Calculated properties

Formula, Space group, Theory, Intrinsic thermopower along the most conductive direction at 900 K [μV K⁻¹], "Seebeck coefficient α without doping (second most conductive axis, T = 900 K) [μV K⁻¹]", Intrinsic thermopower along the third most conductive direction at 900 K [μV K⁻¹]
GeNb2O6, Cc, r²SCAN + spin-orbit coupling, 419, -719, 448